Calculated properties

* glassy Ga2O3, Ga atom (with a share of the trapped electrons; neighbours O at 1.81, 1.85 and 2.02 Å; nearest metal Ga at 2.40 Å; 1.7 Å from the defect) at an O vacancy with one H 2.3 Å away (charge -1; as H on metal; the missing O was bonded to 3 Ga; the metals nearest to the vacant site are Ga at 1.0 Å, Ga at 1.7 Å, Ga at 3.0 Å, Ga at 3.5 Å and Ga at 3.6 Å): HSE06 ΔSCF on r2SCAN geometries (remark: not checked against measurements; a learned potential made the glass; metals trap two of the electrons; includes a lasting rearrangement of the glass; without the cell's charged background, about 0.2 eV higher per unit of positive charge) Ga 2p binding energy relative to the average for gallium in the defect-free film -0.67 eV
* amorphous Al2O3 film on amorphous In3GaZn2O8, Ga atom (bonded to 3 O at 1.89 to 1.92 Å and 1 In at 2.71 Å; 1.8 Å from the defect's centre; 1.2 Å into the amorphous In3GaZn2O8 from the interface) at an O vacancy (charge 0; 1.1 Å into the amorphous In3GaZn2O8 from the interface) in a stack: PBEsol ΔSCF on HSE06 geometries (remark: atoms' shifts narrowly missed their lab check; one small model of the interface; includes a wider rearrangement of the stack; atoms move off their sites) Ga 2p core-level shift relative to the same atom in the defect-free structure -0.48 eV, Ga 2p chemical shift due to initial-state effects, relative to the same atom in the defect-free system 0.18 eV, final-state (screening) contribution to the Ga 2p binding energy shift relative to the same atom in the defect-free structure -0.66 eV
* amorphous Ga-Zn oxide (Ga:Zn = 2:1), Ga atom (with a share of the trapped electrons; neighbours O at 1.87, 1.90 and 1.91 Å; nearest metal Ga at 2.41 Å; 2.29 Å from the defect) at interstitial H (charge -1; as a hydroxyl; nearest metals Ga at 2.3 Å, Zn at 2.5 Å, Ga at 2.7 Å, Zn at 2.8 Å and Ga at 2.9 Å): HSE06 ΔSCF on r2SCAN geometries (remark: not checked against measurements; a learned potential made the glass; metals trap two of the electrons; without the cell's charged background, about 0.2 eV higher per unit of positive charge) Ga 2p binding energy relative to the average for gallium in the defect-free film -0.71 eV
* zinc blende gallium(III) phosphide, tellurium-vacancy pair (Te(P)–Vac(P)), charge +2, atom: Ga with 2 P at 2.41 Å, 1 Ga at 2.80 Å and 1 Te at 2.82 Å, 1.8 Å from the defect: PBEsol ΔSCF on r2SCAN geometries (remark: such values missed their lab check, which had only other elements; one k-point can split like atoms by about 0.3 eV) Ga 2p core-level binding energy shift from the defect-free crystal 0.48 eV
* wurtzite gallium(III) nitride (space group #186), beryllium-sulfur pair (Be(Ga)–S(N)), charge 0, atom: Ga with 3 N at 1.91 to 1.92 Å and 1 S at 2.24 Å, 2.2 Å from the defect: r2SCAN ΔSCF (remark: such values missed their lab check, which had only other elements) Ga 2p core-level binding energy shift from the defect-free crystal 0.29 eV, initial-state Ga 2p binding-energy shift with respect to the pristine crystal 0.41 eV, final-state relaxation contribution to the Ga 2p BE shift from the perfect-lattice value -0.12 eV
* amorphous gallium zinc oxide with an atomic Ga:Zn ratio of 1:5, Ga atom (with a share of the trapped electrons; neighbours O at 1.89, 1.92 and 1.94 Å; nearest metal Zn at 2.46 Å; 1.58 Å from the defect) at an O vacancy holding one H (charge -1; as H on metal; the missing O was bonded to 1 Ga and 3 Zn; nearest metals Ga at 1.6 Å, Zn at 1.7 Å, Zn at 2.1 Å, Zn at 2.2 Å and Zn at 3.0 Å): LAK ΔSCF on r2SCAN geometries (remark: not checked against measurements; a learned potential made the glass; it may ionize in a larger cell; metals trap two of the electrons, and in HSE06 such forms are almost never as stable as charge +1; without the cell's charged background, about 0.2 eV higher per unit of positive charge) Ga 2p binding energy relative to the average for gallium in the defect-free film -0.81 eV
* amorphous gallium zinc oxide with an atomic Ga:Zn ratio of 5:1, Ga atom (neighbours O at 1.92, 1.93, 2.01 and 2.09 Å; H at 1.55 Å; nearest metal Ga at 2.87 Å; 1.55 Å from the defect) at interstitial H (charge -1; as H on metal; nearest metals Ga at 1.6 Å, Ga at 2.3 Å, Ga at 2.6 Å, Ga at 3.0 Å and Ga at 3.2 Å): HSE06 ΔSCF on r2SCAN geometries (remark: not checked against measurements; a learned potential made the glass; usually not the lowest form at this charge; without the cell's charged background, about 0.2 eV higher per unit of positive charge) Ga 2p binding energy relative to the average for gallium in the defect-free film -0.47 eV
* Al0.25Ga0.75N(0001)–Al2O3 interface structure, Ga atom (bonded to 1 O at 1.88 Å, 2 N at 1.91 Å and 1 F at 1.92 Å; bonded to the added F; 0.8 Å into the Al0.25Ga0.75N from the interface at the Ga face (0001) of Al0.25Ga0.75N) at an N vacancy with added F (charge 0; 0.6 Å into the Al0.25Ga0.75N from the interface at the Ga face (0001) of Al0.25Ga0.75N) in a stack: PBEsol ΔSCF on HSE06 geometries (remark: atoms' shifts narrowly missed their lab check; one small model of the interface; the glass has partly ordered) Ga 2p core-level shift relative to the same atom in the defect-free structure 0.53 eV, Ga 2p chemical shift due to initial-state effects, relative to the same atom in the defect-free system 0.48 eV, final-state (screening) contribution to the Ga 2p binding energy shift relative to the same atom in the defect-free structure 0.05 eV
* amorphous phase of In-Ga-Zn-O with 1:3:2 cation stoichiometry, Ga atom (neighbours O at 1.87, 1.91, 1.94 and 1.96 Å; H at 1.82 Å; nearest metal Zn at 3.11 Å; 1.82 Å from the defect) at interstitial H (charge -1; as H on metal; nearest metals Ga at 1.8 Å, In at 2.1 Å, Ga at 2.5 Å, Zn at 2.6 Å and Ga at 2.6 Å): LAK ΔSCF on r2SCAN geometries (remark: not checked against measurements; a learned potential made the glass; usually not the lowest form at this charge; without the cell's charged background, about 0.2 eV higher per unit of positive charge) Ga 2p binding energy relative to the average for gallium in the defect-free film -0.59 eV
* amorphous indium gallium oxide with an atomic In:Ga ratio of 2:1, Ga atom (neighbours O at 1.88, 1.89, 1.90 and 2.00 Å; H at 1.77 Å; nearest metal In at 2.96 Å; 1.77 Å from the defect) at interstitial H (charge -1; as H on metal; nearest metals Ga at 1.8 Å, In at 1.9 Å, Ga at 2.5 Å, Ga at 2.9 Å and Ga at 3.1 Å): r2SCAN ΔSCF (remark: not checked against measurements; a learned potential made the glass; usually not the lowest form at this charge; without the cell's charged background, about 0.2 eV higher per unit of positive charge) Ga 2p binding energy relative to the average for gallium in the defect-free film -0.27 eV
* amorphous indium gallium oxide with an atomic In:Ga ratio of 1:2, Ga atom (with a share of the trapped electrons; neighbours O at 1.86, 1.91 and 2.28 Å; H at 1.79 Å; nearest metal Ga at 2.47 Å; 1.38 Å from the defect) at an O vacancy holding one H (charge -1; as H on metal; the missing O was bonded to 2 Ga; nearest metals Ga at 1.4 Å, Ga at 1.7 Å, Ga at 2.6 Å, In at 2.9 Å and In at 3.5 Å): r2SCAN ΔSCF (remark: not checked against measurements; a learned potential made the glass; metals trap two of the electrons, and in HSE06 such forms are almost never as stable as charge +1; without the cell's charged background, about 0.2 eV higher per unit of positive charge) Ga 2p binding energy relative to the average for gallium in the defect-free film -0.60 eV
* CuAu-type InGaAs2, carbon-tin pair (C(As)–Sn(In)), In and Ga in alternate (001) planes (the real alloy is mostly random), charge 0, atom: Ga with 1 C at 2.07 Å and 3 As at 2.53 to 2.55 Å, 2.1 Å from the defect: r2SCAN ΔSCF (remark: such values missed their lab check, which had only other elements; one k-point can split like atoms by about 0.3 eV) Ga 2p core-level binding energy shift from the defect-free crystal -0.06 eV, initial-state Ga 2p binding-energy shift with respect to the pristine crystal -0.11 eV, final-state relaxation contribution to the Ga 2p BE shift from the perfect-lattice value 0.05 eV